First-principles data

PET-OMAD-S (machine-learned potential) predicts that trigonal Nb2Ru (P-3m1) has a volume of 16.0 Å³ per atom.

HSE06+D3 gives LaBiO2Br2 (P4mm) a volume of 21.3 Å³ per atom.

GGA-PBEsol predicts that SrAgAlGa5 (P4mm) has a volume of 20.1 Å³ per atom.

PET-MAD-S 1.6+D3(BJ) (machine-learned potential) predicts that monoclinic ScIn2Ga2N5 (Cm) has a volume of 13.5 Å³ per atom.

r²SCAN gives tetragonal Cr12GaSn2 (I4/m) a volume of 12.6 Å³ per atom.

r²SCAN gives hexagonal Ta2Mn3Si (P63/mmc) (remark: doubtful) a volume of 13.3 Å³ per atom.

MACE-MPA-0 (machine-learned potential) predicts that NiCuAl (I4mm) has a volume of 12.1 Å³ per atom.

GGA-PBEsol gives orthorhombic Y4BiS3 (Cmmm) a volume of 22.7 Å³ per atom.

HISS predicts that tetragonal Pd2ZrSi2 (I4/mmm) has a volume of 15.6 Å³ per atom.

SevenNet-0 (machine-learned potential) gives monoclinic LaFeGe2 (P21/m) a volume of 19.9 Å³ per atom.

MACE-MPA-0 (machine-learned potential) predicts that tetragonal Lu2NBi (P4/nmm) has a volume of 22.1 Å³ per atom.

GGA-PBEsol predicts that rhombohedral K2MnReF12 (R-3m) has a volume of 14.7 Å³ per atom.

EAM (force field) gives ZrTiTa12W2 (Fm-3) a volume of 18.6 Å³ per atom.

r²SCAN predicts that monoclinic Ti6C3N2 (C2/m) has a volume of 10.8 Å³ per atom.

GGA-PBEsol predicts that KAg2 (P63/mmc) has a volume of 23.2 Å³ per atom.

GGA-PBEsol gives hexagonal ThCd2 (P6/mmm) a volume of 24.3 Å³ per atom.